Computed values

GGA-PBEsol gives a Ni dopant on a Fe site (Ni<sub>Fe</sub>) in skutterudite FeSb<sub>3</sub> (1 out of 8) a ΔE<sub>sub</sub> of -0.9 eV.
MACE-MPA-0 (machine-learned potential) predicts that a Lu dopant on a La site (Lu<sub>La</sub>) in Li<sub>3</sub>Mn<sub>2</sub>La in P6/mmm (1 out of 6) has a ΔE<sub>sub</sub> of 0.1 eV.